Crystal	Space group	System	Method	Surface energy [J/m2]
Ag2GaIO6	R-3	(20-25) surface	r2SCAN+rVV10	1.01
(102) tetragonal BaMnO2 surface	#122	-	r2SCAN	0.70